[r2SCAN+rVV10 on r2SCAN geometries] extra Ni atom in porous OSG (SiCOH) with CH3:Si = 2:3, EF = (E_VBM + E_CBM)/2 (remark: not checked against measurements; the glass is a bond-switching model; a higher charge may be more stable): stable charge state q = 1 e
[ωB97M-V/SMD//B3LYP-D4 with 12 explicit outer waters plus a DLPNO-CCSD(T) correction found without them] [Zr(OH)4(H2O)2](aq) + C3H7NO2(aq) = [Zr(C3H7NO2)(OH)4(H2O)](aq) + H2O, ligand, in any protonation state: β-alaninate (remark: not checked against measurements, and ωB97M-V/SMD's mean absolute error on binding constants is 2.5 log units): log K at 25 °C = 4.1
[r2SCAN+rVV10] ZrO2:Al (12.5 cat%) in the monoclinic P21/c phase with compensating V_O on 3.12% of sites, polar-phase (001) in-plane lattice, ε∥ = +2%, this phase in its lowest-energy epitaxial orientation, single quasirandom Zr28Al4O62 supercell: mean Bader charge on Al atoms = 2.60 e, mean Bader charge on Zr atoms = 2.67 e, mean Bader charge on O atoms = -1.37 e
[HSE06 ΔSCF on r2SCAN+rVV10 geometries] amorphous HfO2 with 6.7 OH per nm², Cl atom (in C2H6ClSi; bonded to Si; accepting an H bond from O) of reacted SiMe2Cl2 (split into C2H6ClSi (on O) and Cl (on Hf)), coverage 0.84 per nm² (remark: its lab check passed, but had no case like this; one small patch, and a learned potential made the glass; other products may be lower): Cl 2p3/2 BE (vs. E_vac of the adsorbate-free surface, one-point calibration to experiment) = 204.30 eV
[r²SCAN] amorphous indium gallium zinc oxide with an atomic ratio of In:Ga:Zn = 1:2:1, Ga atom (bonded to 5 O; 2.96 Å from the defect) at an O vacancy holding two H (charge 0; as two H on metals; the missing O was bonded to 2 In, 1 Ga and 1 Zn; nearest metals Zn at 2.1 Å, In at 2.2 Å, Ga at 2.3 Å, In at 2.4 Å and In at 3.3 Å) (remark: not checked against measurements; a learned potential made the glass; with the core hole its sign may differ): initial-state Ga 1s core-level binding energy shift relative to the Ga average in the defect-free film = 0.00 eV, initial-state chemical shift of the Ga 1s XPS binding energy from the same atom's defect-free value = 0.13 eV
[r²SCAN] amorphous indium gallium zinc oxide with an atomic ratio of In:Ga:Zn = 1:4:1, O atom (bonded to 1 In and 2 Ga; 3.48 Å from the defect) at an O vacancy (charge +2; the missing O was bonded to 2 Ga and 1 Zn; nearest metals Ga at 2.0 Å, Ga at 2.3 Å, Ga at 2.6 Å, Zn at 2.7 Å and In at 3.4 Å) (remark: not checked against measurements; a learned potential made the glass; includes a lasting rearrangement of the glass; without the cell's charged background, about 0.2 eV higher per unit of positive charge; with the core hole its sign may differ): initial-state O 1s core-level binding energy shift relative to the O average in the defect-free film = 0.31 eV, initial-state chemical shift of the O 1s XPS binding energy from the same atom's defect-free value = 0.37 eV
[HSE06 ΔSCF on r2SCAN+rVV10 geometries] hydroxylated α-cristobalite SiO2(101) (single silanols, 4.9 OH/nm²), C atom (bonded to 3 H and C; one of 3 alike) of intact adsorbed Al(OEt)3, adsorbate coverage of 0.61 per nm² (remark: not checked against measurements): core-level C 1s binding-energy shift (relative to C bonded to 3 H and C in gaseous Al(OEt)3) = -0.42 eV
[HSE06] A-type lanthanum(III) oxide, Hf_La–Hf_La pair, charge -1, spin 1/2, about C1 symmetry, nucleus: O with 4 La at 2.31 to 2.57 Å, part of the defect, 5.09 Å from the atom with the most spin (remark: this charge is never the stable one; the cell is far too small for this state): ¹⁷O Fermi contact term = -2.54 MHz, ¹⁷O dipolar hyperfine coupling T (A∥ = a_iso + 2T) = -0.17 MHz, ¹⁷O quadrupole coupling constant = -1.08 MHz, quadrupolar asymmetry parameter ηQ = 0.16, net unpaired spin inside the atomic Voronoi polyhedron = 0.003 electrons
[r²SCAN] As DB (backed by 2 Ga + 1 In) near the Al2O3/In0.5Ga0.5As(110) interface, 1.0 Å into the In0.5Ga0.5As from interface 1, the upper (110) face of In0.5Ga0.5As against Al2O3, total charge 0, reaction: As• + H2O → As-OH + H (remark: one path at one site in one model; the released atom ends up bonded, not free; an end point may not be fully relaxed; the climb out of an intermediate well exceeds this barrier; more than one step, with one saddle converged; not checked against measurements): reverse activation energy = 0.22 eV
[CCSD(T)//ωB97X-D3(BJ)] gaseous WCp, name: (cyclopentadienyl)tungsten (remark: a ground state's spin is unsure; a structure keeps a stray imaginary mode): adiabatic electron affinity Eea = 1.02 eV
[r²SCAN] amorphous form of InGaZnO4, O atom (bonded to 2 In, 1 Ga and 1 Zn; 3.42 Å from the defect) at an O vacancy with one H 3.4 Å away (charge -1; as H on metal; the missing O was bonded to 3 In and 1 Ga; the metals nearest to the vacant site are Ga at 1.5 Å, Zn at 1.9 Å, Ga at 2.2 Å, Zn at 3.2 Å and Ga at 3.3 Å) (remark: such values missed their lab check; a learned potential made the glass; metals trap two of the electrons, and in HSE06 such forms are almost never as stable as charge +1; the sign means little, as η is near 1): ¹⁷O quadrupolar coupling constant C_Q = -2.16 MHz, ηQ = 0.94
[optB88-vdW//rev-vdW-DF2] the reaction SiH3CH3* → SiH2CH3* + H* on Si-terminated TaSi2(10-12) precovered with 7.9 CH3 per nm², 1.53 nm² cell (remark: the same calculation in rev-vdW-DF2 missed its lab check on clean surfaces' barriers; the layer has a lower arrangement that the search missed; the surface itself rearranges; counts from the reactant's rearranged layer; the top may be too high, as its layer is in a higher form than the reactant's; only an estimate, as no saddle converged): apparent activation energy relative to the gas-phase reactant = 0.08 eV, transition-state destabilisation relative to the clean surface, both energies referenced to the gas (positive = less stable) = 0.67 eV
[DD-r2SCAN] wurtzite GaN (P63mc), Ge on Ga's site next to Mn on Ga's site, in its lowest form at each charge (remark: not checked against measurements): (+/0) CTL above the VBM = 1.41 eV, pressure coefficient of the (+1/0) transition level relative to the valence band maximum = 14 meV/GPa, d(EC − ET)/dp, +1/0 level = 23 meV/GPa
[r²SCAN] wurtzite zinc monoxide (No. 186), Mg_Zn–Si_Zn pair, charge +2, Cs symmetry, atom: the defect's Mg, with 4 O as neighbours (remark: further local modes may be missing): highest single-atom vibrational wavenumber with all other atoms frozen = 414 cm-1, Einstein wavenumber along the intermediate principal axis (all other atoms fixed) = 399 cm-1, lowest vibrational wavenumber from the single-atom partial Hessian (all other atoms frozen) = 343 cm-1
[optB88-vdW on rev-vdW-DF2 geometries] bare (001)-oriented monoclinic ZrO2 surface, ordered monolayer of the carboxylic acid C11H5F17O2 (R-COOH → RCOO* + H*, R = 1H,1H,2H,2H-perfluorodecyl, H* on a surface anion) (remark: not checked against measurements; the surface may rebuild to a lower form; a small difference, which magnifies errors; at one density or more, includes a rearrangement of the surface): grafting energy per additional molecule between grafting densities of 1.86 and 2.48 nm⁻² (negative = favourable) = -3.3 eV, grafting energy per additional molecule between grafting densities of 2.48 and 3.73 nm⁻² (negative = favourable) = -3.2 eV
[r2SCAN on r2SCAN+rVV10 geometries] Ir(111), with a quarter layer of O in fcc hollows (2×2), intact adsorbed CH3, coverage 0.98 per nm²: Φ (with adsorbate) = 5.60 eV